Computed values

[r2SCAN] Cu3Sb [Fm-3m]: density = 8.84 g/cm3, formation energy with respect to competing phases = 210 meV per atom, atomization energy per atom = 3.35 eV atom⁻¹, Fermi-level density of states = 0.26 per eV per atom
[r2SCAN] CsRb₂InF₆ [Pc]: density = 4.30 g/cm3, atomization energy per atom = 3.97 eV atom⁻¹
[r2SCAN] K₂NaNiF₆ [I4/mmm]: density = 3.35 g/cm3, formation energy with respect to competing phases = -30 meV per atom, atomization energy per atom = 3.97 eV atom⁻¹
[r2SCAN] WCoB [P-62m]: density = 13.77 g/cm3, formation energy with respect to competing phases = 93 meV per atom, atomization energy per atom = 6.57 eV atom⁻¹, Fermi-level density of states = 0.51 per eV per atom [experiment: WCoB (Pnma): density 13.69 g/cm³]
[PBE] AgRuO₃ [R-3c]: density = 6.47 g/cm3, formation energy with respect to competing phases = 29 meV per atom, atomization energy per atom = 4.37 eV atom⁻¹
[r2SCAN] ThPtGe [P6₃/mmc]: density = 12.66 g/cm3, formation energy with respect to competing phases = 12 meV per atom, atomization energy per atom = 6.36 eV atom⁻¹, Fermi-level density of states = 0.40 per eV per atom
[r2SCAN] YSnF7 [P21]: density = 4.20 g/cm3, formation energy with respect to competing phases = 8 meV per atom, atomization energy per atom = 5.01 eV atom⁻¹
[r2SCAN] HfPtSi [Pnma]: density = 13.89 g/cm3, formation energy with respect to competing phases = -97 meV per atom, atomization energy per atom = 6.73 eV atom⁻¹, Fermi-level density of states = 0.07 per eV per atom
[r2SCAN] MgRhPdH5 [P4mm]: density = 5.34 g/cm3, atomization energy per atom = 3.05 eV atom⁻¹, Fermi-level density of states = 0.156 per eV per atom
[r2SCAN] ordered CrW₀.₅Mo₀.₅O₄ [P2]: density = 6.74 g/cm3, formation energy with respect to competing phases = 54 meV per atom, atomization energy per atom = 5.88 eV atom⁻¹
[r2SCAN+rVV10] Ba7O4I6 [C2/m]: density = 4.87 g/cm3, formation energy with respect to competing phases = 141 meV per atom, atomization energy per atom = 4.50 eV atom⁻¹
[r2SCAN+rVV10] RbTe₂O₆ [Fd-3m]: density = 5.20 g/cm3, atomization energy per atom = 3.87 eV atom⁻¹, Fermi-level density of states = 0.04 per eV per atom
[r2SCAN] Cs3V2O5F4 [P1]: density = 3.72 g/cm3, formation energy with respect to competing phases = 48 meV per atom, atomization energy per atom = 4.77 eV atom⁻¹
[r2SCAN] Na₂MgRhH₆ [Fm-3m]: density = 2.99 g/cm3, formation energy with respect to competing phases = 77 meV per atom, atomization energy per atom = 2.65 eV atom⁻¹, Fermi-level density of states = 0.13 per eV per atom
[r2SCAN+U] cobalt(III) fluoride [R-3c], nonmagnetic calculation: density = 4.83 g/cm3 [experiment: CoF3 (hexagonal, R-3c): density 3.88 g/cm³]
[r2SCAN] magnesium hexafluorogermanate [Fm-3m]: density = 3.28 g/cm3, formation energy with respect to competing phases = 14 meV per atom, atomization energy per atom = 4.48 eV atom⁻¹